Simulation summary

compound, space group, system, theory, remark, result
ordered Co2As0.25P0.75, "Pm, No. 6", -, DFT (PBEsol), doubtful, ΔHf -0.52 eV atom⁻¹
orthorhombic CsPbBr3, Pnma, "(010) surface, 9.1 Å film", DFT (PBE), -, electron affinity (EA) 2.70 eV
AuGe2SbTe5, "P3m1, No. 156", "As substituting for Te (As_Te) (next to 6 Ge), 1-in-20 replacement", optB88-vdW, -, density of electronic states g(E) within roughly 0.4 eV on either side of the Fermi level 0.506 states/eV per atom
scandium yttrium gallium nitride (Sc3YGaN5), "Cmcm, No. 63", -, PET-MAD-S 1.6 (machine-learned potential), -, ΔHf -1.68 eV atom⁻¹
Pd-Au-In-Sn compound Pd2AuInSn, "P3m1, No. 156", "Cd substituting for Pd (Cd_Pd) (next to 3 Au, 2 In, 3 Pd and 3 Sn), 1-in-12 replacement", DFT (r2SCAN), -, lattice constant a 4.479 Å; c 5.657 Å; ⟨d⟩ from the doped site to its 11 NNs 2.913 Å; lattice volume change on a per-atom basis 1.744 %
ordered Mg0.5Zn0.5O, "R-3m, No. 166", "(11-20)-oriented surface, t_film = 6.1 Å", MACE-MPA-0 (machine-learned potential), -, specific surface energy 1.66 J/m^2
GeBi2Sb2Te7, P3m1, "neutral Bi-on-Sb antisite (site 1 of 2), 36-atom cell, from the pure elements", PET-MAD-S 1.6 (machine-learned potential), doubtful: it includes the strain energy of another functional's geometry, E_form -0.33 eV
B2 CoTi, -, -, DFT (PBE), -, magnetization M 0.44 Bohr magnetons per atom